crystal, system, functional, remark, result
a Ge dangling bond (backed by two O and one Ge) near the interface of GeO2 on Ge(001) (model 2), "1.1 Å into the amorphous GeO2 from interface 1, total charge 0, reaction: Ge-H + H′2 → Ge-H′ + HH′", r2SCAN+rVV10, one path at one site in one model; not checked against measurements, "E_IS − [E(neutral passivated site) + E(H2, gas)] -0.05 eV; energy of the transition state with respect to a lone neutral passivated site and a free H2 molecule 2.67 eV; final-state energy E_FS measured from the neutral passivated site and gas-phase H2 at infinite separation 0.42 eV"
O dangling bond (backed by one Hf) near the interface of amorphous HfO2 on monolayer MoS2, "1.4 Å into the amorphous HfO2 from interface 1, total charge 0, reaction: O-H + H′2 → O-H′ + HH′", RPBE, one path at one site in one model; not checked against measurements, "E_IS − [E(neutral passivated site) + E(H2, gas)] 0.80 eV; final-state energy E_FS measured from the neutral passivated site and gas-phase H2 at infinite separation 0.80 eV"
an N dangling bond (backed by two Si) near the interface of Si3N4 on the polar faces of Al0.25Ga0.75N, "4.8 Å into the amorphous Si3N4 from interface 2, the N face, (000-1), of Al0.25Ga0.75N against Si3N4, total charge 0, reaction: N-H + H′2 → N-H′ + HH′", r²SCAN, one path at one site in one model; not checked against measurements, "E_IS − [E(neutral passivated site) + E(H2, gas)] 0.60 eV; final-state energy E_FS measured from the neutral passivated site and gas-phase H2 at infinite separation 0.60 eV"